Simulation summary

[PET-OMAD-S (machine-learned potential)] YAu2Ga2 (I4/mmm), Zn substituting for Ga, 1 in 10: substitution energy = 0.2 eV